First-principles data

DFT (r2SCAN) gives CaB2ZrS3O3 in P1, triclinic a wavenumber of the lowest-lying optical phonon at the Brillouin zone centre (negative if imaginary) of 99.89 1/cm, a relative permittivity ε_r (electronic contribution, averaged over directions) of 4.887 and a direction-averaged n(0) of 2.211.
DFT (r2SCAN) gives NiAlH6 in R-3, rhombohedral a wavenumber of the lowest-lying optical phonon at the Brillouin zone centre (negative if imaginary) of 193.9 1/cm.
SevenNet-l3i5 (machine-learned potential) predicts that TaRhIr2 in P4/mmm, tetragonal has a wavenumber of the lowest-lying optical phonon at the Brillouin zone centre (negative if imaginary) of 83.75 1/cm.
PET-MAD-S 1.6 (machine-learned potential) predicts that ZrTiCo2Cu2In2 in P-4m2, tetragonal (+1.6% biaxial strain in the (110) plane) has a wavenumber of the lowest-lying optical phonon at the Brillouin zone centre (negative if imaginary) of 49.71 1/cm.
SevenNet-0 (machine-learned potential) predicts that WCu2Ni in I4/mmm, tetragonal has a wavenumber of the lowest-lying optical phonon at the Brillouin zone centre (negative if imaginary) of 114.7 1/cm.
DFT-PBEsol gives TiCuAl4 in Cmmm, orthorhombic a wavenumber of the lowest-lying optical phonon at the Brillouin zone centre (negative if imaginary) of 52.31 1/cm.
DFT-PBEsol predicts that CaAl2Se4 in I-4, tetragonal has a wavenumber of the lowest-lying optical phonon at the Brillouin zone centre (negative if imaginary) of 77.31 1/cm, a relative permittivity ε_r (electronic contribution, averaged over directions) of 6.057, a direction-averaged n(0) of 2.461 and a birefringence n_∥ − n_⊥ relative to the optic axis of -0.112.
DFT-PBEsol gives LaInAlGe2 in P3m1, trigonal a wavenumber of the lowest-lying optical phonon at the Brillouin zone centre (negative if imaginary) of 79.38 1/cm.
DFT-PBEsol gives Ba2CuAgCd2S5 in Cm (+1.5% biaxial strain in the (001) plane) a wavenumber of the lowest-lying optical phonon at the Brillouin zone centre (negative if imaginary) of 39.34 1/cm.
DFT-PBEsol predicts that Li2AlIrO4 in P2/m, monoclinic (-2% biaxial strain in the (100) plane) has a wavenumber of the lowest-lying optical phonon at the Brillouin zone centre (negative if imaginary) of 161.1 1/cm, a relative permittivity ε_r (electronic contribution, averaged over directions) of 4.496 and a direction-averaged n(0) of 2.120.
DFT (r2SCAN) predicts that AgAl3As2Se2 in P-4m2, tetragonal has a wavenumber of the lowest-lying optical phonon at the Brillouin zone centre (negative if imaginary) of 37.57 1/cm, a relative permittivity ε_r (electronic contribution, averaged over directions) of 7.056 and a direction-averaged n(0) of 2.656.
DFT-PBEsol predicts that BaBi in P-62m has a wavenumber of the lowest-lying optical phonon at the Brillouin zone centre (negative if imaginary) of 40.37 1/cm.
PET-OMat-S (machine-learned potential) gives Sc4HfTiIn6 in I4/mmm, tetragonal (+2.25% biaxial strain in the (001) plane, other dimensions held) a wavenumber of the lowest-lying optical phonon at the Brillouin zone centre (negative if imaginary) of 57.32 1/cm.
DFT-PBEsol gives nickel(II) orthosilicate in Fd-3m, cubic (-0.8% biaxial strain in the (110) plane) a wavenumber of the lowest-lying optical phonon at the Brillouin zone centre (negative if imaginary) of 161.4 1/cm.
AM05 gives pyrite-type silicon dioxide in Pa-3, cubic (at 1.5 GPa) a wavenumber of the lowest-lying optical phonon at the Brillouin zone centre (negative if imaginary) of 321.6 1/cm, a relative permittivity ε_r (electronic contribution, averaged over directions) of 4.012, a direction-averaged n(0) of 2.003 and a birefringence n_∥ − n_⊥ relative to the optic axis of 0.000. Measurements on SiO2 (phase not stated) at ambient pressure find an electronic permittivity of 2.37 and a size of the birefringence of 0.009. Measurements on SiO2 (quartz, P3121) at ambient pressure find a refractive index of 1.54 (natural).
PET-OMAD-S (machine-learned potential) gives La2Zn2PSbO2 in P4mm, tetragonal a wavenumber of the lowest-lying optical phonon at the Brillouin zone centre (negative if imaginary) of 51.23 1/cm.
DFT (r2SCAN) gives GaAl2BN4 in I-42m, tetragonal a wavenumber of the lowest-lying optical phonon at the Brillouin zone centre (negative if imaginary) of 272.4 1/cm, a mean κ_lat (T = 300 K) of 78.46 W/(m K), a lattice thermal conductivity κ_⊥ (normal to c) at 300 K of 83.56 W/(m K) and an average κ_L at 300 K (isotopically pure) of 82.10 W/(m K).
SevenNet-l3i5 (machine-learned potential) predicts that ScSbNi2O6 in R3, rhombohedral (-1.5% biaxial strain in the (11-20) plane, other dimensions held) (remark: not the ground state) has a wavenumber of the lowest-lying optical phonon at the Brillouin zone centre (negative if imaginary) of 160.0 1/cm.
hybrid DFT (HSE06) gives Ba4Hf3O10 in I4/mmm (+1.5% shear strain between [100] and [001]) a wavenumber of the lowest-lying optical phonon at the Brillouin zone centre (negative if imaginary) of 52.26 1/cm.
DFT-PBEsol predicts that strontium hafnium oxide in R-3, rhombohedral (-1% biaxial strain in the (0001) plane) has a wavenumber of the lowest-lying optical phonon at the Brillouin zone centre (negative if imaginary) of 114.2 1/cm, a relative permittivity ε_r (electronic contribution, averaged over directions) of 3.937, a direction-averaged n(0) of 1.984 and a birefringence n_∥ − n_⊥ relative to the optic axis of -0.087.
DFT-PBEsol gives CuGaC4N4 in P-43m, cubic (-0.75% uniaxial strain along [111]) a wavenumber of the lowest-lying optical phonon at the Brillouin zone centre (negative if imaginary) of 70.18 1/cm, a relative permittivity ε_r (electronic contribution, averaged over directions) of 2.905, a direction-averaged n(0) of 1.704 and a birefringence n_∥ − n_⊥ relative to the optic axis of -0.007.
DFT (r2SCAN) gives AuAlS2 in P2/c, monoclinic (+0.75% uniaxial strain along [001]) a wavenumber of the lowest-lying optical phonon at the Brillouin zone centre (negative if imaginary) of 47.79 1/cm.
DFT (r2SCAN) predicts that pyrite-type magnesium dioxide (-1.5% biaxial strain in the (001) plane) has a wavenumber of the lowest-lying optical phonon at the Brillouin zone centre (negative if imaginary) of 222.8 1/cm.
PET-OMat-S (machine-learned potential) predicts that VAg in P4/nmm, tetragonal has a wavenumber of the lowest-lying optical phonon at the Brillouin zone centre (negative if imaginary) of -80.53 1/cm.